{"formula": "gas-phase TS connecting WOCl4 + CH3CH(CH3)OH with WO(CH3CH(CH3)O)Cl3 + HCl by protolysis", "case": "on the singlet potential energy surface", "xc": "ωB97X-D3(BJ)", "bond-breaking W···Cl distance [Å]": 2.76, "Mayer bond order for the W-Cl bond being cleaved": 0.43, "bond-breaking H···O distance [Å]": 1.27, "Mayer bond order for the H-O bond being cleaved": 0.33, "length of the developing tungsten–oxygen bond [Å]": 1.98, "MBO of the forming W–O bond": 0.78}
{"formula": "gas-phase silylation TS for WO2Cl2 + Si2Cl6 → WO2(SiCl3)Cl + SiCl4", "case": "on the singlet potential energy surface", "xc": "ωB97X-D3(BJ)", "bond-breaking W···Cl distance [Å]": 2.48, "Mayer bond order for the W-Cl bond being cleaved": 0.59, "scissile Si–Si bond length [Å]": 2.64, "Mayer BO (Si-Si, breaking)": 0.59, "length of the developing tungsten–silicon bond [Å]": 2.82, "MBO of the forming W–Si bond": 0.28}
{"formula": "the reactant complex of the gas-phase protolysis W(OH)2Cl3 + H2O → W(OH)3Cl2 + HCl", "case": "doublet", "xc": "ωB97X-D3(BJ)", "W-Cl internuclear distance for the bond broken in going from reactants to products [Å]": 2.43, "Mayer bond order (MBO) of the W–Cl bond cleaved during the reaction": 0.83, "H-O internuclear distance for the bond broken in going from reactants to products [Å]": 0.97, "Mayer bond order (MBO) of the H–O bond cleaved during the reaction": 0.95, "r_W–O (bond formed during the reaction) [Å]": 2.27, "W-O MBO (bond formed on reaction)": 0.36}
{"formula": "WHCl4 + H2 → WH2Cl3 + HCl TS (protolysis, gas phase)", "case": "on the S = 1/2 spin surface", "xc": "ωB97X-V", "bond-breaking W···Cl distance [Å]": 2.57, "Mayer bond order for the W-Cl bond being cleaved": 0.58, "scissile H–H bond length [Å]": 1.06, "Mayer BO (H-H, breaking)": 0.30, "length of the developing tungsten–hydrogen bond [Å]": 1.79, "MBO of the forming W–H bond": 0.59}